Calculated properties

CaMgNiGe<sub>2</sub> in I-4m2, #119 by DFT (r2SCAN) => average Bader volume of Ca 13.9 Å^3, average Bader volume of Mg 5.8 Å^3, average Bader volume of Ni 18.5 Å^3, average Bader volume of Ge 27.1 Å^3